{"formula": "Ba4CaF10", "sg": "I4/m", "case": "neutral Ba vacancy, 30-atom cell, from the pure elements", "xc": "r2SCAN", "formation energy E_f [eV]": 13.9}
{"formula": "MgHfNi4", "sg": "No. 216", "case": "neutral antisite nickel on the magnesium sublattice (NiMg), 24-atom cell, from the pure elements", "xc": "mBEEF", "remark": "doubtful: it includes the strain energy of another functional's geometry", "formation energy E_f [eV]": 0.3}
{"formula": "ordered In0.5Ga0.25Al0.25Sb", "sg": "No. 115", "case": "neutral vacant antimony site (VSb) (next to 2 Ga and 2 In), 32-atom cell, from the pure elements", "xc": "PBEsol", "remark": "doubtful", "formation energy E_f [eV]": 2.1}
{"formula": "RuIrO4", "sg": "No. 65", "case": "neutral antisite ruthenium on the iridium sublattice (RuIr), 24-atom cell, from the pure elements", "xc": "optB86b-vdW", "remark": "doubtful: it includes the strain energy of another functional's geometry", "formation energy E_f [eV]": -0.8}
{"formula": "Rb2KCu3As2", "sg": "R-3m", "case": "neutral K-on-Rb antisite, 32-atom cell, from the pure elements", "xc": "r2SCAN", "formation energy E_f [eV]": -0.1}
{"formula": "Hf2Zr2N3", "sg": "R3m", "case": "neutral N vacancy (next to 3 Hf and 3 Zr), 28-atom cell, from the pure elements", "xc": "PET-OMat-S (machine-learned potential)", "formation energy E_f [eV]": 3.3}
{"formula": "Li3TaO4 (lithium orthotantalate)", "sg": "No. 13", "case": "neutral vacant lithium site (VLi) (site 4 of 6), 48-atom cell, from the pure elements", "xc": "SCAN", "remark": "doubtful: it includes the strain energy of another functional's geometry", "formation energy E_f [eV]": 5.2}
{"formula": "Pb5Sn3SeTe7", "sg": "No. 8", "case": "neutral vacant tin site (VSn) (site 1 of 3), 48-atom cell, from the pure elements", "xc": "PET-OMat-S (machine-learned potential)", "formation energy E_f [eV]": 0.6}